DFT results

r2SCAN molecular dynamics predicts that the O knock-on in ZnGaInO$_{4}$ (layered, ordered Ga/Zn sites, lattice constants b < a < c, 3 In + 1 Zn neighbours, 182 atoms, T = 0 K, PKA direction ≈3° from [$\bar{1}$00], 30° from the nearest bond direction, impact parameter 1.1 Å on the In atom 1.9 Å along the path) has a peak kinetic energy of any non-PKA atom (11.9 eV recoil) of 1.6 eV and a peak kinetic energy of any non-PKA atom (14.3 eV recoil) of 1.9 eV.